Calculated properties

Q: What does PET-OMAD-S (machine-learned potential) give for Hf2TiC3 in I4/mmm (remark: without LO-TO splitting)?
A: The top optical phonon is 705 cm⁻¹.

Q: What does PET-MAD-S 1.6 (machine-learned potential) give for ordered RbMg0.5Zn0.5F3 in Fm-3m (remark: without LO-TO splitting)?
A: The top optical phonon is 477 cm⁻¹.